Computed values

Compound & Symmetry & Functional & Remark & Energy of mixing from BaBi2 and BaSb2 in the Fd-3m structure [meV/atom] \\
\hline
BaBiSb & No. 15 & r2SCAN & doubtful: this method may have relaxed the cell to another structure than the given one & 3.161 \\